DFT-HSE06 run on monoclinic HfO2 (P21/c), Nb on Hf's site next to Si on Hf's site, charge -1, spin 1, about C1 symmetry, nucleus: Hf with 7 O at 2.04 to 2.27 Å, 3.3 Å from the atom with the most spin (remark: hardly checked against measurements for such a metal; the isotropic part lacks core polarization) finished: isotropic ¹⁷⁷Hf hyperfine coupling a = 3.89 MHz, axial ¹⁷⁷Hf hyperfine coupling b (A∥ = a + 2b) = -0.16 MHz